DFT-r2SCAN gives ScSrSb (I4/mmm) a unit-cell parameter a of 4.653 Å, a lattice constant c of 16.82 Å, a mass density of 4.638 g cm⁻³ and an average nearest-neighbour interatomic distance of 3.194 Å.

r²SCAN+D3(BJ) gives ZrSSe (P21/m) (+1.5% equibiaxial strain in (100)) a cell volume per atom of 24.9 Å3/atom.

MS2 predicts that Cu3Ni3Sn2 (Fmmm) (remark: doubtful: it includes the strain energy of another functional's geometry) has an enthalpy of formation of -0.11 eV/atom.

DFT-PBEsol gives Ni2V3 (I4/mmm) (+2% strain applied along the [001] axis) (remark: without LO-TO splitting) a highest phonon wavenumber at q = 0 (without LO–TO splitting) of 296 1/cm.

vdW-DF-C09 predicts that Ga2IrRu (Fm-3m) has a cell volume per atom of 13.7 Å3/atom.

DFT-HSE06 gives AlNi4PdP (P4/mmm) a calculated band gap of 0.00 eV.

GFN1-xTB (tight binding) predicts that Sn2Ge5C (Cmm2) has a lowest q = 0 optical phonon frequency ν_opt (minus sign if imaginary) of 16.77 1/cm.

DFT-PBEsol predicts that OsLiCl6 (P-1) has an isotropic shear modulus μ (Hill approximation) of 11.41 GPa, a VRH Young's modulus of 28.33 GPa, an ω_max(Γ) of the simulation cell of 372.8 1/cm, a largest atomic spin magnetic moment of 1.485 μB, an isotropic Poisson ratio (VRH) of 0.242 and a longitudinal wave velocity of the polycrystalline aggregate of 2.922 km s⁻¹.

DFT-r2SCAN predicts that Be2SiGeP3Sb (P1) has a reciprocal of the direction-averaged inverse hole effective mass of 0.236 m_0, an ω_max(Γ) of the simulation cell of 576.7 1/cm and a mixing energy relative to Be2Ge2P3Sb and Be2Si2P3Sb in the C2 structure of 0.351 meV per atom.

DFT-PBEsol predicts that MoTa2 (P4/nmm) has a DOS within ~0.2 eV of EF of 0.867 states/eV per atom, an isotropic shear modulus μ (Hill approximation) of 83.85 GPa, a VRH Young's modulus of 224.2 GPa, an elastic stiffness c11 of 354.5 GPa, an elastic stiffness c12 of 179.2 GPa and an elastic stiffness c13 of 167.6 GPa.

r²SCAN+D3(BJ) predicts that Sr2H4SeS3 (Cm) has a cell volume per atom of 22.3 Å3/atom.

DFT-r2SCAN gives AuAgIr2Lu4C2 (I4/mmm) (+2.25% [100]/[001] shear strain) an average nearest-neighbour interatomic distance of 2.351 Å, a minimum distance from Ag to its nearest neighbors of 3.068 Å and a longest Ag–neighbour distance in the first coordination sphere of 3.429 Å.

GLLB-SC gives Mg2Be2STe3 (Pmm2) a reciprocal of the direction-averaged inverse hole effective mass of 0.473 m_0.

PET-OMat-S (machine-learned potential) gives Ta5WC6 (C222) a cell volume per atom of 13.9 Å3/atom.

GAM gives ZnHg3Te4 (I-42m) (remark: without LO-TO splitting) a highest phonon wavenumber at q = 0 (without LO–TO splitting) of 134 1/cm.

DFT-PBEsol gives Ta2KCsO6 (Fm-3m) a me* of 0.39 m_0.